Calculated properties

USbS(100) surface (P4/nmm), film 10.0 angstroms in thickness
functional: GGA-PBEsol
average nearest-neighbor distance: 2.753 Å
slab thickness between the outermost nuclei: 8.695 Å
minimum atomic pair distance r_min: 2.575 Å

Zr2AlC(11-20) surface (R-3m), film 8.2 angstroms in thickness
functional: r²SCAN
average nearest-neighbor distance: 2.383 Å
slab thickness between the outermost nuclei: 6.492 Å
minimum atomic pair distance r_min: 2.171 Å

InGa3AsSb3(11-20) surface (R3m), film 6.5 angstroms in thickness
functional: r²SCAN
average nearest-neighbor distance: 2.599 Å
slab thickness between the outermost nuclei: 5.268 Å
minimum atomic pair distance r_min: 2.426 Å

IrPt2B2 (C2/m), (100) surface, 12.1 Å film
functional: r²SCAN
average nearest-neighbor distance: 2.091 Å
slab thickness between the outermost nuclei: 10.40 Å
minimum atomic pair distance r_min: 2.000 Å

Hf3TiSe8 (R-3m), free-standing 2D crystal, layer number N = 1
functional: HSE06+D3
average nearest-neighbor distance: 2.608 Å
thickness between the outermost atoms: 3.150 Å
lattice parameter along the a axis: 7.393 Å

MoMn2Ga (P4/mmm), (110) surface, 8.4 Å film
functional: r²SCAN
remark: doubtful
average nearest-neighbor distance: 2.629 Å
slab thickness between the outermost nuclei: 7.181 Å
minimum atomic pair distance r_min: 2.580 Å

TaW2Mo(110) surface (P4mm), film 6.7 angstroms in thickness
functional: r²SCAN
average nearest-neighbor distance: 2.695 Å
slab thickness between the outermost nuclei: 4.514 Å
minimum atomic pair distance r_min: 2.652 Å

lutetium pyrosilicate(010) surface (P21/c), film 15.9 angstroms in thickness
functional: HSE
average nearest-neighbor distance: 1.725 Å
slab thickness between the outermost nuclei: 15.00 Å
minimum atomic pair distance r_min: 1.609 Å

calcium diselenite(001) surface (C2/c), film 13.4 angstroms in thickness
functional: HSE
average nearest-neighbor distance: 1.753 Å
slab thickness between the outermost nuclei: 12.67 Å
minimum atomic pair distance r_min: 1.640 Å

Ru5Co(10-10) surface (R32), film 8.0 angstroms in thickness
functional: r²SCAN
average nearest-neighbor distance: 2.546 Å
slab thickness between the outermost nuclei: 6.563 Å
minimum atomic pair distance r_min: 2.489 Å

Cs2TiClBr5 (I4mm), (100) surface, 7.5 Å film
functional: HSE
average nearest-neighbor distance: 2.718 Å
slab thickness between the outermost nuclei: 7.177 Å
minimum atomic pair distance r_min: 2.318 Å

HfWS4 (P21), (100) surface, 11.3 Å film
functional: GGA-PBEsol
average nearest-neighbor distance: 2.413 Å
slab thickness between the outermost nuclei: 10.97 Å
minimum atomic pair distance r_min: 2.278 Å